HSE06 predicts that the magnesium zirconium titanium oxide Mg2ZrTiO6 (space group R3) has a median energy of optical excitations of 9.570 eV and a MgTiO3–MgZrO3 mixing energy (R3c endmembers as reference) of 13.94 meV/atom.